Calculated properties

Calculations on intermetallic AlNi2Cu3 (P6/mmm, #191) with hybrid DFT (HSE06) yield an E_form of 0.04 eV atom⁻¹.

With PET-OMat-S+D3(BJ) (machine-learned potential), we obtain for Sb3ScSe2S2Te2 (Cm, #8) an E_form of -0.63 eV atom⁻¹.

With DFT (PBEsol), we obtain for intermetallic PdAuIn2 (Fm-3m, #225) an E_form of -0.30 eV atom⁻¹.

Calculations on the titanium boride Ti2B (R3m, #160) with DFT (PBEsol) yield an E_form of -0.52 eV atom⁻¹.

With SG4, we obtain for HgCd3S2Te2 (P3m1, #156) an E_form of -0.33 eV atom⁻¹.

With rev-vdW-DF2, we obtain for MgZn5CdSe7 (Cm) (remark: doubtful: it includes the strain energy of another functional's geometry) an E_form of -0.74 eV atom⁻¹.

Calculations on InGaTeS2 (Cmc21, #36) with PBEsol+D3(BJ) yield an E_form of -0.57 eV atom⁻¹.

With hybrid DFT (HSE06), we obtain for the nickel tin antimonide NiSnSb (Pmn21, #31) (remark: doubtful: it includes the strain energy of another functional's geometry) an E_form of -0.21 eV atom⁻¹.

With hybrid DFT (HSE06), we obtain for intermetallic CaCd5 (P6/mmm, #191) (remark: doubtful: it includes the strain energy of another functional's geometry) an E_form of -0.19 eV atom⁻¹.

With MACE-MPA-0 (machine-learned potential), we obtain for intermetallic TaCuAl (Imma, #74) an E_form of -0.29 eV atom⁻¹.

Calculations on the yttrium zinc antimonide YZn3Sb3 (P63/mmc, #194) with hybrid DFT (HSE06) yield an E_form of -0.44 eV atom⁻¹.

Calculations on the zirconium tungsten silicide ZrW2Si6 (C222, #21) with WC yield an E_form of -0.43 eV atom⁻¹.